r²SCAN gives TiNb2Ir (space group Ama2) a Re(ε) at 633 nm of -6.1 and an imaginary part of the dielectric function at 633 nm of 37.